[r²SCAN] SrTh(PO4)2 [P-1], temperature: 300: r2SCAN-BTE phonon thermal conductivity at room temperature, maximised over all directions = 2.64 W/mK, r2SCAN-BTE orientationally averaged lattice thermal conductivity at room temperature in the isotopically pure limit = 2.33 W/mK, four-phonon scattering rate of heat-carrying phonons normalized to their total rate at room temperature (Boltzmann equation, r2SCAN functional) = 8 %, phonon mean free path at 50% cumulative lattice thermal conductivity at room temperature (BTE, r2SCAN) = 15.4 nm, phononic thermal conductivity κph parallel to the crystallographic a axis at room temperature from the BTE at the r2SCAN level = 2.16 W/mK, lattice contribution to the thermal conductivity along b at room temperature (Boltzmann transport, r2SCAN meta-GGA) = 2.20 W/mK
[r²SCAN] Y2O3 [No. 167], temperature: 300: r2SCAN-BTE phonon thermal conductivity at room temperature, maximised over all directions = 13.72 W/mK, r2SCAN-BTE orientationally averaged lattice thermal conductivity at room temperature in the isotopically pure limit = 13.34 W/mK, four-phonon scattering rate of heat-carrying phonons normalized to their total rate at room temperature (Boltzmann equation, r2SCAN functional) = 3 %, phonon mean free path at 50% cumulative lattice thermal conductivity at room temperature (BTE, r2SCAN) = 92.5 nm
[r²SCAN] anatase TiO2 [No. 141], temperature: 300, grain: 20: r2SCAN-BTE phonon thermal conductivity at room temperature, maximised over all directions = 11.97 W/mK, r2SCAN-BTE orientationally averaged lattice thermal conductivity at room temperature in the isotopically pure limit = 10.44 W/mK, four-phonon scattering rate of heat-carrying phonons normalized to their total rate at room temperature (Boltzmann equation, r2SCAN functional) = 13 %, phonon mean free path at 50% cumulative lattice thermal conductivity at room temperature (BTE, r2SCAN) = 24.8 nm
[r²SCAN] wolframite-type TaScO4, temperature: 300: r2SCAN-BTE phonon thermal conductivity at room temperature, maximised over all directions = 12.07 W/mK, r2SCAN-BTE orientationally averaged lattice thermal conductivity at room temperature in the isotopically pure limit = 9.57 W/mK, four-phonon scattering rate of heat-carrying phonons normalized to their total rate at room temperature (Boltzmann equation, r2SCAN functional) = 3 %, phonon mean free path at 50% cumulative lattice thermal conductivity at room temperature (BTE, r2SCAN) = 43.3 nm, phononic thermal conductivity κph parallel to the crystallographic a axis at room temperature from the BTE at the r2SCAN level = 9.63 W/mK, lattice contribution to the thermal conductivity along b at room temperature (Boltzmann transport, r2SCAN meta-GGA) = 7.05 W/mK
[r²SCAN] PbAlO4B [No. 62], temperature: 300: r2SCAN-BTE phonon thermal conductivity at room temperature, maximised over all directions = 6.39 W/mK, r2SCAN-BTE orientationally averaged lattice thermal conductivity at room temperature in the isotopically pure limit = 5.02 W/mK, four-phonon scattering rate of heat-carrying phonons normalized to their total rate at room temperature (Boltzmann equation, r2SCAN functional) = 5 %, phonon mean free path at 50% cumulative lattice thermal conductivity at room temperature (BTE, r2SCAN) = 41.3 nm
[r²SCAN] BeCu2SiS4 [No. 82], temperature: 300: r2SCAN-BTE phonon thermal conductivity at room temperature, maximised over all directions = 8.20 W/mK, r2SCAN-BTE orientationally averaged lattice thermal conductivity at room temperature in the isotopically pure limit = 8.05 W/mK, four-phonon scattering rate of heat-carrying phonons normalized to their total rate at room temperature (Boltzmann equation, r2SCAN functional) = 11 %, phonon mean free path at 50% cumulative lattice thermal conductivity at room temperature (BTE, r2SCAN) = 244.2 nm
[r²SCAN] DyNiSb [F-43m]: r2SCAN-BTE phonon thermal conductivity at room temperature, maximised over all directions = 9.32 W/mK, phonon mean free path at 50% cumulative lattice thermal conductivity at room temperature (BTE, r2SCAN) = 31.2 nm, r2SCAN-BTE orientationally averaged lattice thermal conductivity at room temperature in the isotopically pure limit = 9.59 W/mK, four-phonon scattering rate of heat-carrying phonons normalized to their total rate at room temperature (Boltzmann equation, r2SCAN functional) = 8 %
[r²SCAN] LiCaAlF6 [P-31c], temperature: 300: r2SCAN-BTE phonon thermal conductivity at room temperature, maximised over all directions = 5.03 W/mK, κ_lat along the lowest-conductivity axis (T = 300 K, BTE, r²SCAN) = 4.59 W/mK, max-to-min anisotropy ratio of the phonon thermal conductivity at room temperature from r²SCAN BTE calculations = 1.09, r2SCAN-BTE orientationally averaged lattice thermal conductivity at room temperature in the isotopically pure limit = 4.74 W/mK, mean relative phonon linewidth at room temperature (BTE, r2SCAN) = 3.7 %, Wigner coherence term as a fraction of the total lattice thermal conductivity at room temperature (r2SCAN, Boltzmann transport) = 14 %
[r²SCAN] CuZn2GaS4 [I-42m], temperature: 300: r2SCAN-BTE phonon thermal conductivity at room temperature, maximised over all directions = 16.79 W/mK, r2SCAN-BTE orientationally averaged lattice thermal conductivity at room temperature in the isotopically pure limit = 16.42 W/mK, four-phonon scattering rate of heat-carrying phonons normalized to their total rate at room temperature (Boltzmann equation, r2SCAN functional) = 14 %, phonon mean free path at 50% cumulative lattice thermal conductivity at room temperature (BTE, r2SCAN) = 309.4 nm
[r²SCAN] SnO2 [No. 87], temperature: 300: r2SCAN-BTE phonon thermal conductivity at room temperature, maximised over all directions = 46.36 W/mK, κ_lat along the lowest-conductivity axis (T = 300 K, r²SCAN) = 14.21 W/mK, κph anisotropy (most conductive over least conductive direction) at room temperature in r2SCAN = 3.3, r2SCAN-BTE orientationally averaged lattice thermal conductivity at room temperature in the isotopically pure limit = 25.89 W/mK, mean phonon Γ/ω (r2SCAN, 300 K) = 0.8 %, Wigner coherence term as a fraction of the total lattice thermal conductivity at room temperature (r2SCAN, Boltzmann transport) = 1 %
[r²SCAN] GaCdCuS3 [No. 8]: r2SCAN-BTE phonon thermal conductivity at room temperature, maximised over all directions = 7.28 W/mK, phonon mean free path at 50% cumulative lattice thermal conductivity at room temperature (BTE, r2SCAN) = 124.3 nm, r2SCAN-BTE orientationally averaged lattice thermal conductivity at room temperature in the isotopically pure limit = 6.37 W/mK, four-phonon scattering rate of heat-carrying phonons normalized to their total rate at room temperature (Boltzmann equation, r2SCAN functional) = 18 %
[r²SCAN] RhF3 [No. 167], temperature: 300: r2SCAN-BTE phonon thermal conductivity at room temperature, maximised over all directions = 34.98 W/mK, κ_lat along the lowest-conductivity axis (T = 300 K, r²SCAN) = 22.04 W/mK, κph anisotropy (most conductive over least conductive direction) at room temperature in r2SCAN = 1.6, r2SCAN-BTE orientationally averaged lattice thermal conductivity at room temperature in the isotopically pure limit = 26.35 W/mK, mean phonon Γ/ω (r2SCAN, 300 K) = 1.7 %, Wigner coherence term as a fraction of the total lattice thermal conductivity at room temperature (r2SCAN, Boltzmann transport) = 2 %
[r²SCAN] WLi2O4-IV [No. 15], temperature: 300: r2SCAN-BTE phonon thermal conductivity at room temperature, maximised over all directions = 3.98 W/mK, r2SCAN-BTE orientationally averaged lattice thermal conductivity at room temperature in the isotopically pure limit = 3.20 W/mK, four-phonon scattering rate of heat-carrying phonons normalized to their total rate at room temperature (Boltzmann equation, r2SCAN functional) = 10 %, phonon mean free path at 50% cumulative lattice thermal conductivity at room temperature (BTE, r2SCAN) = 17.3 nm, phononic thermal conductivity κph parallel to the crystallographic a axis at room temperature from the BTE at the r2SCAN level = 3.86 W/mK, lattice contribution to the thermal conductivity along b at room temperature (Boltzmann transport, r2SCAN meta-GGA) = 2.29 W/mK
[r²SCAN] V2RaN4 [No. 139], temperature: 300: r2SCAN-BTE phonon thermal conductivity at room temperature, maximised over all directions = 7.09 W/mK, κ_lat along the lowest-conductivity axis (T = 300 K, r²SCAN) = 2.69 W/mK, κph anisotropy (most conductive over least conductive direction) at room temperature in r2SCAN = 2.6, r2SCAN-BTE orientationally averaged lattice thermal conductivity at room temperature in the isotopically pure limit = 5.63 W/mK, mean phonon Γ/ω (r2SCAN, 300 K) = 3.3 %, Wigner coherence term as a fraction of the total lattice thermal conductivity at room temperature (r2SCAN, Boltzmann transport) = 5 %
[r²SCAN] LaBN2 [No. 166], temperature: 300: r2SCAN-BTE phonon thermal conductivity at room temperature, maximised over all directions = 18.94 W/mK, r2SCAN-BTE orientationally averaged lattice thermal conductivity at room temperature in the isotopically pure limit = 16.65 W/mK, four-phonon scattering rate of heat-carrying phonons normalized to their total rate at room temperature (Boltzmann equation, r2SCAN functional) = 13 %, phonon mean free path at 50% cumulative lattice thermal conductivity at room temperature (BTE, r2SCAN) = 83.2 nm
[r²SCAN] LiSi6As3 [No. 36], temperature: 300, grain: 50: r2SCAN-BTE phonon thermal conductivity at room temperature, maximised over all directions = 14.81 W/mK, r2SCAN-BTE orientationally averaged lattice thermal conductivity at room temperature in the isotopically pure limit = 13.19 W/mK, four-phonon scattering rate of heat-carrying phonons normalized to their total rate at room temperature (Boltzmann equation, r2SCAN functional) = 11 %, phonon mean free path at 50% cumulative lattice thermal conductivity at room temperature (BTE, r2SCAN) = 222.8 nm, phononic thermal conductivity κph parallel to the crystallographic a axis at room temperature from the BTE at the r2SCAN level = 11.19 W/mK, lattice contribution to the thermal conductivity along b at room temperature (Boltzmann transport, r2SCAN meta-GGA) = 13.12 W/mK